{"compound": "Mn-for-Al substitution at the (101)[010] symmetric tilt grain boundary in the θ phase CuAl2", "system": "Al substitutional site, 1.6 Å off the boundary plane, 1 solute/0.92 nm²", "method": "r²SCAN", "remark": "not checked against measurements; a lower structure of the clean boundary exists", "segregation energy from a substitutional site in bulk CuAl2 (negative if bound) [eV]": -0.13}
{"compound": "H3O⁺-mediated hydrolysis of the Si–O bond of the SiO_xN_y model cluster Si(NHSiH3)(OSiH3)(OH)-OSiH3 in water", "system": "3 additional explicit water molecules, 1 M etchant, associative mechanism", "method": "ωB97M-V/SMD//B3LYP-D4", "remark": "this method missed its lab check", "electronic energy of the third intermediate relative to the separated reactants (adduct) [kJ/mol]": -33.3, "electronic energy of the fourth transition state relative to the separated reactants (Si-O breaks) [kJ/mol]": -19.0, "electronic energy of the product complex relative to the separated reactants [kJ/mol]": -25.0}
{"compound": "single Mg dopant replacing a host atom 3.0 Å under the Ru(10-10) surface", "method": "RPBE on rescaled rev-vdW-DF2 geometries", "remark": "the same calculation in rev-vdW-DF2 missed its lab check on pure metals", "substitution energy (Mg taken from solid Mg, Ru returned to solid Ru) [eV]": 0.59, "segregation energy (from the like site 4.6 Å deep, negative if this site is favored) [eV]": -0.01}
{"compound": "Al2SiO5 (amorphous)", "system": "one Ar atom, energetically preferred site in one glass model, centered 2.48 Å from the nearest atom of the unperturbed network, closest approach Ar–O at 2.80 Å, guest at rest", "method": "r2SCAN+rVV10", "remark": "a learned potential made the glass; bonds of the glass change; counted from a lower form of the glass", "Bader charge of Ar [e]": -0.02, "largest displacement of an atom of the glass [Å]": 0.66, "strain energy of the glass [eV]": 0.25}